DFT results

formula; space group; theory; remark; formation energy referenced to the C2/m phases of BaBiO3 and SrBiO3 [meV/atom]
monoclinic BaSrBi2O6; Cm, monoclinic; PET-OMat-S (machine-learned potential); doubtful: the cell and its end members may not have kept one structure; 5.190